crystal; system; functional; remark; Bader charge of Ta (ground state) [e]; Bader charge of Ta (with the core hole, counting its charge) [e]
bare Ta(110) slab; "surface Ta atom (bonded to 10 Ta, and to 2 O of the adsorbate; 0.1 Å above the adsorbate-free surface's top heavy atom) beside reacted H2O2 (split into 2 × OH (on Ta)), areal coverage of 0.81 per square nanometer"; r2SCAN on r2SCAN+rVV10 geometries; other products may be lower; 0.40; -0.28
bare θ-TaN(0001), ending in Ta; "surface Ta atom (bonded to H and 3 N, and to O of the adsorbate; level with the adsorbate-free surface's top heavy atom; one of 2 alike) beside reacted MeOH (split into CH3O (on Ta) and H (on Ta)), areal coverage of 1.12 per square nanometer"; r2SCAN on r2SCAN+rVV10 geometries; "the surface is metastable, as it has a lower form; other products may be lower"; 1.12; 0.55